Calculations on Ti(N(CH3)2)3 adsorbed on N/Ti-terminated TiN(100) with rev-vdW-DF2 yield a nearest-neighbour Ti_ads–N_surf distance of 1.98 Å, a shortest Ti_ads–Ti_surf distance of 2.86 Å, a nearest-neighbour N_ads–Ti_surf distance of 2.28 Å, a longest Ti-N bond length in the adsorbate of 2.05 Å, a longest C-N bond length in the adsorbate of 1.47 Å and a r(Ti–C) within the adsorbate of 2.65 Å.